Computed values

rutile GeO2 (P42/mnm), N on O's site, charge 0, spin 1/2, about C2v symmetry, nucleus: O with 3 Ge at 1.88 to 1.90 Å, 2.47 Å from the atom with the most spin | HSE06 | ¹⁷O Fermi contact term: 5.46 MHz | b(¹⁷O) in A∥ = a + 2b: -1.23 MHz | ¹⁷O quadrupolar coupling constant CQ: 7.63 MHz | electric field gradient asymmetry parameter: 0.07 | Voronoi atomic spin population ρ: 0.001 electrons | s-orbital spin population in the atom's PAW sphere: -0.001 electrons
Sn(SiCl3)Cl3⁺ → SiCl3⁺ + SnCl3 (gas phase) | ωB97M-V//ωB97X-D3(BJ) (remark: not checked against measurements) | 0 K dissociation energy: 0.49 eV
amorphous Ga-Zn-O with Ga:Zn = 1:2, Zn atom (bonded to 4 O; 3.16 Å from the defect) at interstitial H (charge -1; as a hydroxyl; nearest metals Ga at 2.3 Å, Ga at 2.5 Å, Ga at 2.6 Å, Zn at 3.1 Å and Zn at 3.1 Å) | r2SCAN (remark: such values missed their lab check; a learned potential made the glass; metals trap two of the electrons, and in HSE06 such forms are almost never as stable as charge +1) | QCC C_Q for Zn-67: 19.2 MHz | quadrupolar asymmetry parameter ηQ: 0.60
aqueous conversion of [Sb(C3H2O4)(OH)(H2O)] (seesaw, singlet, ligand bound by 2 carboxyl O) to [Sb(C3H2O4)(OH)] (trigonal pyramidal, singlet, ligand bound by 2 carboxyl O), balanced by liquid water; ligand, in any protonation state: malonate | r2SCAN-D4/SMD//B3LYP-D4 with no outer waters (remark: not checked against measurements) | standard Gibbs free energy change at 25 °C: 5.2 kJ/mol
(H2)_i in a-InZnO (In:Zn = 1:3) | r2SCAN (remark: a learned potential made the glass; not checked against measurements) | H2 dissociation barrier standard deviation (lowest single hop to M–H + OH, over sites next to voids, defect charge 0): 0.16 eV | standard deviation of the lowest single-hop H2 migration barrier over void-adjacent sites in charge state 0: 0.53 eV
amorphous InGaZnO4, O atom (bonded to 2 In, 1 Ga and 1 Zn; 3.82 Å from the defect) at interstitial H (charge -1; as a hydroxyl; nearest metals Ga at 2.5 Å, In at 2.6 Å, Zn at 2.8 Å, Zn at 2.9 Å and In at 3.1 Å) | r2SCAN (remark: not checked against measurements; a learned potential made the glass; it may ionize in a larger cell; metals trap two of the electrons, and in HSE06 such forms are almost never as stable as charge +1; without the cell's charged background, about 0.2 eV higher per unit of positive charge; with the core hole its sign may differ) | O 1s binding energy shift without final-state effects, relative to the O average in the defect-free film: 0.27 eV | initial-state O 1s core-level binding energy shift relative to the same atom in the defect-free structure: -0.28 eV
C vacancy near the interface of SiO2 on 4H-SiC(11-20), 4-fold Si-coordinated site in 4H-SiC, 3.8 Å away from interface 1 | HSE06 (remark: one site in one model; a metastable level; this method missed its lab check) | vertical (0 → -1) level relative to the valence band maximum of 4H-SiC: 3.35 eV | Franck-Condon relaxation energy in charge state -1 after the vertical transition from 0: 0.52 eV | vertical (-1 → 0) level relative to the valence band maximum of 4H-SiC: 2.15 eV | Franck-Condon relaxation energy in charge state 0 after the vertical transition from -1: 0.68 eV | ΔQ between the relaxed geometries of charge states 0 and -1: 2.4 amu^½ Å
one N atom replacing one O atom in amorphous In-Ga-Zn oxide (In:Ga:Zn atomic ratio 2:3:1) | HSE06 (remark: a learned potential made the glass; not checked against measurements, and a related check on crystals missed; the sites that gave a value needn't be typical) | site-to-site spread (1σ) in the reaction energy of filling V_O from ½N2 (empty q = 0, filled q = -1, EF at the CBM): 0.58 eV | site-to-site spread (1σ) in the reaction energy of filling V_O from ½N2 (empty q = +2, filled q = -1, EF at the CBM): 0.89 eV
amorphous Ga-Zn-O with Ga:Zn = 1:1, Ga atom (bonded to 4 O at 1.84 to 1.98 Å), pristine structure from quench run 2 | r2SCAN with semicore states (remark: such values missed their lab check; a learned potential made the glass) | C_Q(⁷¹Ga): 26.3 MHz
one Rh atom on free-standing monolayer 1T-SnS2 with two S vacancies, one in each face and as close as they can be | r2SCAN+rVV10 (remark: not checked against measurements) | out-of-plane migration barrier through the layer from the landing site: 2.23 eV
amorphous In-Zn-O with In:Zn = 1:2, Zn atom (bonded to 4 O; 3.87 Å from the defect) at an O vacancy holding two H (charge +2; as one H on metal and a hydroxyl; the missing O was bonded to 2 In and 2 Zn; nearest metals Zn at 1.9 Å, In at 2.0 Å, In at 2.3 Å, Zn at 3.0 Å and Zn at 3.5 Å) | LAK on r2SCAN geometries (remark: such values missed their lab check; a learned potential made the glass) | QCC C_Q for Zn-67: -7.0 MHz
hydroxylated m-HfO2(-111) with terminal and bridging OH coverages of 2.3 and 2.3 nm⁻², C atom (bonded to 3 H and C; 1.9 Å above the adsorbate-free surface's top heavy atom) of intact adsorbed ZnEt2, surface coverage 0.76 nm⁻² | PBEsol ΔSCF on r2SCAN+rVV10 geometries (remark: not checked against measurements) | core-level C 1s binding-energy shift (relative to C bonded to 3 H and C in gaseous ZnEt2): -1.22 eV
methyl-functionalized amorphous SiO2 (model of SiOCH) with 2.8 Si-CH3/nm² and 1.4 OH/nm², methylsilane adsorbed, supercell area 1.45 nm², p_gas = 10 Pa | transition-state theory on r2SCAN+rVV10 (remark: not checked against measurements; one patch of a glass that a learned potential made; the slab may have a lower form) | log10 θeq of the intact molecule at 250 °C, neglecting reactions: -7.6
Ru(0001)-(2×2) with 0.25 ML of O in hcp sites, O atom (bonded to H and C, and to Ru of the surface; donating an H bond to O) of intact adsorbed tBuOH, surface coverage 0.99 nm⁻² | PBEsol ΔSCF on r2SCAN+rVV10 geometries (remark: not checked against measurements) | core-level O 1s binding-energy shift (relative to O bonded to H and C in gaseous tBuOH, after adding the adsorbate-free surface's work function): -0.48 eV
hydroxylated monoclinic ZrO2 (-111) surface with a bridging OH density of 4.5 nm⁻², reaction O-H* + MoO2Cl2 → O-MoO2Cl* + HCl at a full inhibitor layer of aniline (bound by aniline + OH* → C6H6N* + H2O; 2.3 per nm²), cell footprint 1.33 nm² | rev-vdW-DF2//r2SCAN+rVV10 (remark: not checked against measurements; from a constrained structure, not a true saddle; the products lie above the transition state) | ΔETS (vs. separated reactants): -0.35 eV | increase in TS energy caused by the inhibitor, relative to the uninhibited surface, each at its best site: 1.37 eV
a-Al2O3 with a surface OH coverage of 7.2 per nm², tricarbonyl(cycloheptatriene)molybdenum adsorbed on a full inhibitor layer of bis(dimethylamino)dimethylsilane (bound by SiMe2(NMe2)2 + H* → SiC4H12N* + C2H7N; 1.8 per nm²), supercell area 1.11 nm², p_gas = 10 Pa | transition-state theory on ωB97M-V//r2SCAN+rVV10 (remark: not checked against measurements; one patch of a glass that a learned potential made; the slab has a lower form; with estimated vibrations) | log10 θeq of the intact molecule at 250 °C, neglecting reactions: -7.7
Al(C2H5)2Cp adsorbed on Al-terminated RuAl(100) | optB88-vdW//rev-vdW-DF2 (remark: the same calculation in rev-vdW-DF2 missed its lab check) | formation energy (against Al(C2H5)2Cp(g)): -1.86 eV | formation energy E_f with respect to solid aluminum and gaseous CH4 and H2: 6.55 eV
gas-phase dissociative electron attachment e⁻ + Mo(SiMe3)F5 → Mo(SiMe3)F4 + F⁻ | B2GP-PLYP-D3(BJ)//ωB97X-D3(BJ) (remark: not checked against measurements; the neutral has a lower form) | thermochemical threshold Eth(0 K): 0.25 eV
Pca2_1 Hf0.5Zr0.5O2:(Gd,Ti) with 12.5% Gd and 6.25% Ti on the cation sublattice and 3.12% charge-compensating V_O on the O sublattice, stress-free, one Hf13Zr13Gd4Ti2O62 SQS, homogeneous ferroelectric reversal along the tetragonal-mediated path | r2SCAN+rVV10 (remark: not checked against measurements; the polar phase is strongly distorted; the tetragonal structure is distorted; the reversed state isn't stable) | Eb to reach the tetragonal phase: 32.0 meV per formula unit
loss of one H atom from adsorbed BHCl to the Mo(321) surface, leaving BCl* and H* | RPBE//rev-vdW-DF2 (remark: not checked against measurements) | reaction energy with each species adsorbed separately: -0.72 eV
bare (110) face of tungsten, reaction C4H12NSi* + H2O → C4H13NOSi + H* at a full inhibitor layer of bis(dimethylamino)dimethylsilane (bound by SiMe2(NMe2)2 → SiC4H12N* + C2H6N*; 1.3 per nm²), supercell area 1.48 nm², p_gas = 10 Pa | transition-state theory on r2SCAN+rVV10 (remark: this method missed its lab check on layers' densities and losses; the loss may only thin the layer) | log10(r_net / s⁻¹) per site at 150 °C, competing reactions neglected: -5.7 | log10(r_net / s⁻¹) per site at 250 °C, competing reactions neglected: -0.9 | log10(r_net / s⁻¹) per site at 350 °C, competing reactions neglected: 2.0 | log10(r_net / s⁻¹) per site at 450 °C, competing reactions neglected: 2.1
CoCp2 adsorbed on bare Ti(0001), intact molecule, surface coverage 0.84 nm^-2 | rev-vdW-DF2 (remark: the program warned about an electronic state; partly dissociated, with a bond stretched by over 18%) | shortest interfacial Co-Ti bond, adsorbate Co to substrate Ti: 2.36 Å
Cu2O(100) with 5.6 bridging OH/nm² (model of native copper oxide), reaction Ru(tmm)(CO)3 → Ru(tmm)(CO)2* + CO (Ru(tmm)(CO)3 = tricarbonyl(trimethylenemethane)ruthenium) at a full inhibitor layer of bis(dimethylamino)dimethylsilane (bound by SiMe2(NMe2)2 + H* → SiC4H12N* + C2H7N; 1.4 per nm²), less one molecule per cell,, cell footprint 1.43 nm² | r2SCAN+rVV10 (remark: an unconfirmed saddle) | reacting Ru-O distance at the transition state: 2.85 Å | reacting Ru-C distance at the transition state: 3.16 Å
c-Ge (Fd-3m) at a substitutional In doping level of 2.0×10²⁰ cm⁻³ (atomic fraction 0.463%), neutral dopants in a periodic supercell, undoped r2SCAN lattice parameters, without SOC, CBM taken at L | r2SCAN (remark: not checked against measurements) | band velocity at the Fermi surface normalized to the undoped band's (corrected for the dopant array's band folding): 0.99 | unfolded spectral weight at the Fermi wave vector kF: 92 % | relative In weight in the band's Fermi-surface states: 1.8 % | replaced-atom character of the undoped band at the Fermi surface: 0.5 %
interstitial H near the interface of SiO2 on Si(111), 5.3 Å into the amorphous SiO2 from interface 2, bonded to 1 O at charge +1, bonded to 1 Si at charge -1 | r2SCAN (remark: one site in one model; one charge is only metastable; the same calculation in HSE06 missed its lab check) | thermodynamic charge-state transition energy (+1/0) from the top of the silicon valence band: 1.09 eV
bare anatase TiO2(101), ordered monolayer of the thiol C4H10S (R-SH → RS* + H*, R = butyl, H* on a surface anion) | optB88-vdW on rev-vdW-DF2 geometries (remark: this kind of calculation missed its lab check; at one density or more, protons moved, so the layer isn't quite the equation's product) | SAM packing density with the lowest energy per adsorbate (2.58 vs 3.45 vs 5.17): 2.58 molecules/nm²
free pair of neutral hydrogen and xenon atoms, for the lowest-energy unrestricted determinant found | scalar-relativistic r2SCAN | ⟨S²⟩ value at R = 0.6 Å: 0.75 | ⟨S²⟩ value at R = 0.7 Å: 0.75 | ⟨S²⟩ value at R = 0.8 Å: 0.75 | ⟨S²⟩ value at R = 0.9 Å: 0.75 | ⟨S²⟩ value at R = 1 Å: 0.75 | ⟨S²⟩ value at R = 1.1 Å: 0.75
Al0.67Sc0.33N with 4.17% cation-site Gd doping in the layered-hexagonal (h-BN-type) phase, layers held planar, zero external stress, random alloy modelled by one Al30Sc16Gd2N48 SQS | HSE06 on r2SCAN+rVV10 geometries (remark: not checked against measurements; 4f levels left out) | ΔE_VBM with respect to the wurtzite phase (aligned at anion sites): 1.27 eV | LUMO level relative to the wurtzite phase's LUMO, aligned at the anions: -0.71 eV
dissociation of adsorbed cyclo[C(CHCH)CHCHCHCH] into cyclo[C(CCH)CHCHCHCH]* and H* on Al/Co-terminated CoAl(110) | rev-vdW-DF2 | r(C···H) of the scissile bond in the transition structure: 1.54 Å | TS imaginary mode frequency with a frozen slab (absolute value): 840 1/cm | net Bader charge of the adsorbate at the transition state: -1.74 e | ΔZPE‡ (forward): -0.15 eV
reaction Ir(MeCp)(cod)(g) + 5 HCHO(g) → Ir(s) + 19/6 cyclo[C(CH2)CHCHCHCH](g) + 5 H2O(g), cod: 1,5-cyclooctadiene | r2SCAN+rVV10//rev-vdW-DF2 (remark: this method missed its lab check, putting depositions too far uphill) | reaction energy (electronic): -1.66 eV | thermodynamic driving force as ΔG of reaction at 200 °C, each gas at 1 bar: -3.35 eV | thermodynamic driving force as ΔG of reaction at 300 °C, each gas at 1 bar: -3.71 eV | thermodynamic driving force as ΔG of reaction at 400 °C, each gas at 1 bar: -4.07 eV
single Mo adatom on bare C54-TiSi2(001), adsorption only, no surface reaction | RPBE (remark: the same calculation in r2SCAN+rVV10 missed its lab check; rests on an intact structure that is metastable against reacting with the surface; the thin slab distorts; the surface is metastable, as it has a lower form) | atomic binding energy to the surface, referenced to the atom in vacuum (positive if bound): 3.81 eV
the gas-phase ion-pair formation e⁻ + SnMe3(vinyl) → SnMe3⁺ + C2H3⁻ + e⁻ | PBE0-D3(BJ)//ωB97X-D3(BJ) (remark: not checked against measurements) | thermochemical threshold Eth(0 K): 8.97 eV